Formula, Symmetry, Method, Interband ε2 (0.5 eV), Interband ε2 (0.75 eV), Interband ε2 (1 eV), Interband ε2 (1.25 eV), Interband ε2 (1.5 eV), Interband ε2 (2 eV)
TaRuP, Pnma, r2SCAN meta-GGA, 28, 24, 27, 32, 34, 29